Formula; Space group; System; Theory; Remark; e²qQ/h of ⁴⁵Sc [MHz]
wurtzite aluminium nitride; P6₃mc; Sc_Al–Nᵢ center, charge +1, spin 1, about Cs symmetry, nucleus: Sc with 6 N at 2.02 to 2.55 Å, part of the defect, 2.14 Å from the atom with the most spin; PBEsol on HSE06 geometries; not checked against measurements; -40.4